DFT results

[ωB97X-D3(BJ)] the product complex of the gas-phase ligand exchange In(CH3)3 + BCl3 → In(CH3)2Cl + BCl2CH3, singlet: B-C distance (bond that the reaction forms) = 1.58 Å, B-C Mayer bond order (bond that the reaction forms) = 1.26